AgCuSe$_3$Sn (Cm), -1.5% uniaxial strain along [100]
functional: DFT (PBEsol)
d$_{max}$ from Cu to its first coordination shell: 2.414 angstrom
avg. transverse strain ε$_T$: 0.480 %

O$_{10}$Ta$_3$V (Pm), at 15 GPa
functional: r2SCAN meta-GGA
harmonic average of the effective mass of holes over crystal directions: 2.122 m_e